Calculated properties

When Si substituting for Ge in Ag2GeSSe2 [Cmc21] (1 in 6) is calculated with B3LYP, the calculated max. energy gap near E_F is 1.410 eV and the calculated energy of the lowest unoccupied state relative to the highest occupied state is 1.410 eV.
We ran r2SCAN on B5P2AsSb2 [No. 1] and found that its directionally averaged hole effective mass (harmonic mean) is 0.303 m0, its shear modulus (VRH average) is 127.4 GPa, its Hill-averaged Young's modulus is 290.3 GPa, its ν (Hill average) is 0.139, its empirically predicted hardness H_V is 19.23 GPa and its v_L (polycrystal) is 7.781 km/s.
We ran r2SCAN+SOC on Au6Ag2In [No. 12] (remark: doubtful) and found that its density of electronic states g(E) within roughly 0.2 eV on either side of the Fermi level is 0.244 states/eV per atom.
We ran TM on a (110)-oriented ordered Ba0.2Ca0.8Te surface [No. 12] (8.6 Å film) (remark: doubtful: it includes the strain energy of another functional's geometry) and found that its surface energy γ is 0.8 J m-2.
We ran r2SCAN on Ti2VC3 [No. 139] and found that its cell parameter a is 3.020 Å, its unit cell dimension c is 12.76 Å, its mass per unit volume is 5.215 g/cm³, its ⟨d_NN⟩ is 2.099 Å and its separation of the closest pair of atoms is 2.084 Å.
When bromine incorporated on the boron sublattice in AlB2-type ZrB2 (1 in 16) is calculated with SCAN (remark: doubtful: it includes the strain energy of another functional's geometry), the energy of substitution is 8.6 eV.
We ran PBEsol+DMFT on D03 Fe3Ga and found that its highest long-lived on-site d-electron moment in the paramagnetic (PM) phase is 2.354 μ_B and its largest instantaneous d-shell magnetic moment is 2.631 μ_B.
We ran MEAM (force field) on Cr3Fe [No. 166] and found that its bulk modulus K is 199 GPa.